Simulation summary

Within DD-PBE0 on HSE06 geometries, N on O's site next to interstitial F in monoclinic ZrO2 (space group P21/c) (charge -1, spin 1/2, on the O site with 3 Zr at a mean 2.09 Å, about C1 symmetry, nucleus: Zr with 6 O at 2.08 to 2.32 Å, 1 N at 2.12 Å and 1 F at 2.28 Å, 2.12 Å from the atom with the most spin) (remark: this charge is never the stable one; the isotropic part is numerically unsure by about 3 MHz; the isotropic part lacks core polarization) is found to have an isotropic ⁹¹Zr HFCC of -6.36 MHz.

Within r2SCAN on HSE06 geometries, a Ta dopant on a Hf site (Ta<sub>Hf</sub>) in ordered Hf<sub>0.5</sub>Zr<sub>0.5</sub>O<sub>2</sub> (space group Pc, monoclinic) (polar orthorhombic phase, Hf and Zr in alternate (001) planes, charge -2, spin 1/2, about C1 symmetry, nucleus: Zr with 7 O at 2.04 to 2.25 Å, 3.4 Å from the atom with the most spin) (remark: hardly checked against measurements for such a metal; this charge is never the stable one; the isotropic part is numerically unsure by about 3 MHz; the isotropic part lacks core polarization; in a test radical the isotropic part was over 25% off the all-electron value) is found to have an isotropic ⁹¹Zr HFCC of -11.5 MHz.